| formula | symmetry | system | functional | FWHM at room temperature of the luminescence from electron capture by a centre of charge +2 [eV] |
|---|---|---|---|---|
| MgZn7Se8 (magnesium zinc selenide) | F-43m | Ta substituting for Mg (Ta_Mg), alloy with an ordered atomic arrangement | DD-RSH-CAM | 0.29 |